Simulation summary

When polar orthorhombic (Pca21) Hf0.5Zr0.5O2 with Sr on 6.25% of the cation sites and compensating vacancies on 3.12% of the O sites ((001) film at +2% biaxial strain, one quasi-random Hf15Zr15Sr2O62 cell, single domain, axis 1 the long one and 3 along the polarization as counted from fluorite) is calculated with GGA-PBEsol (remark: not checked against measurements), the piezoelectric constant d33,f of a clamped film (along its normal) is -6.20 pm/V.
We ran GGA-PBEsol on polar orthorhombic (Pca21) ZrO2 with Nd on 6.25% of the cation sites and compensating vacancies on 1.56% of the O sites ((001) film at -2% biaxial strain, one quasi-random Zr30Nd2O63 cell, single domain, axis 1 the long one and 3 along the polarization as counted from fluorite) (remark: not checked against measurements) and found that its piezoelectric constant d33,f of a clamped film (along its normal) is -3.17 pm/V.
When polar orthorhombic (Pca21) ZrO2 with Sc on 12.5% of the cation sites and compensating vacancies on 3.12% of the O sites ((001) film at 0% biaxial strain, one quasi-random Zr28Sc4O62 cell, single domain, axis 1 the long one and 3 along the polarization as counted from fluorite) is calculated with r2SCAN+rVV10 (remark: not checked against measurements; functionals disagree widely), the piezoelectric constant d33,f of a clamped film (along its normal) is -0.61 pm/V.